Calculated properties

- gaseous AlCpCl, name: chloro(cyclopentadienyl)aluminium: ωB97X-D3(BJ) shortest Al-C distance (center to ligand) 2.195 Å, longest Al-C distance (center to ligand) 2.365 Å, Al-Cl distance 2.161 Å, Cl-Al-Cp angle 132 degrees
- gaseous Al(C5Me5)Me⁺, singlet, cation of: methyl(pentamethylcyclopentadienyl)aluminium: ωB97X-D3(BJ) shortest Al-C distance (center to ligand) 1.915 Å, longest Al-C distance (center to ligand) 2.110 Å, C-Al-C5Me5 angle 180 degrees
- gaseous AlMe2(OSiMe3)⁻, doublet, anion of: dimethyl(trimethylsiloxo)aluminium: ωB97X-D3(BJ) (remark: the ion is at best metastable) shortest Al-C distance (center to ligand) 2.002 Å, longest Al-C distance (center to ligand) 2.012 Å, Al-O distance 1.779 Å, C-Al-C angle 112 degrees, smallest C-Al-O angle 108 degrees, largest C-Al-O angle 109 degrees
- gaseous AlMe2(CH2SiMe3): PBE0-D3(BJ) shortest Al-C distance (centre to ligand) 1.951 Å, longest Al-C distance (centre to ligand) 1.958 Å, intrinsic atomic orbital charge on the central Al 1.15 e, Bader charge on the central Al 2.30 e
- gaseous AlMe2(CF3): PBE0-D3(BJ) shortest Al-C distance (centre to ligand) 1.941 Å, longest Al-C distance (centre to ligand) 2.036 Å, intrinsic atomic orbital charge on the central Al 1.13 e, Bader charge on the central Al 2.30 e
- gaseous AlMe2(nBu)⁻, doublet, anion of: butyldimethylaluminium: ωB97X-D3(BJ) (remark: the ion is at best metastable) shortest Al-C distance (center to ligand) 2.013 Å, longest Al-C distance (center to ligand) 2.019 Å, smallest C-Al-C angle 110 degrees, largest C-Al-C angle 111 degrees
- gaseous AlCpCl2⁺, doublet, cation of: dichloro(cyclopentadienyl)aluminium: ωB97X-D3(BJ) shortest Al-C distance (center to ligand) 2.298 Å, longest Al-C distance (center to ligand) 2.355 Å, Al-Cl distance (center to ligand) 2.055 Å, Cl-Al-Cl angle 123 degrees, smallest Cl-Al-Cp angle 118 degrees, largest Cl-Al-Cp angle 119 degrees
- gaseous Al(tBu)3⁺, doublet, cation of: tris(tert-butyl)aluminium: ωB97X-D3(BJ) shortest Al-C distance (center to ligand) 1.956 Å, longest Al-C distance (center to ligand) 2.245 Å, smallest C-Al-C angle 110 degrees, largest C-Al-C angle 133 degrees
- gaseous AlMe2(iPr)⁻, doublet, anion of: isopropyldimethylaluminium: ωB97X-D3(BJ) (remark: the ion is at best metastable) shortest Al-C distance (center to ligand) 2.015 Å, longest Al-C distance (center to ligand) 2.025 Å, smallest C-Al-C angle 109 degrees, largest C-Al-C angle 111 degrees
- gaseous Al(allyl)Me2, name: (allyl)dimethylaluminium: ωB97X-D3(BJ) shortest Al-C distance (center to ligand) 1.955 Å, longest Al-C distance (center to ligand) 2.600 Å, C-Al-C angle 123 degrees, smallest C-Al-allyl angle 113 degrees, largest C-Al-allyl angle 116 degrees
- gaseous AlMe2(OtBu)⁻, doublet, anion of: (tert-butoxo)dimethylaluminium: ωB97X-D3(BJ) (remark: the ion is at best metastable) shortest Al-C distance (center to ligand) 2.000 Å, longest Al-C distance (center to ligand) 2.011 Å, Al-O distance 1.775 Å, C-Al-C angle 111 degrees, smallest C-Al-O angle 106 degrees, largest C-Al-O angle 112 degrees
- gaseous AlMe(tBu)⁻, singlet, anion of: (tert-butyl)(methyl)aluminium: ωB97X-D3(BJ) shortest Al-C distance (center to ligand) 2.050 Å, longest Al-C distance (center to ligand) 2.091 Å, C-Al-C angle 99 degrees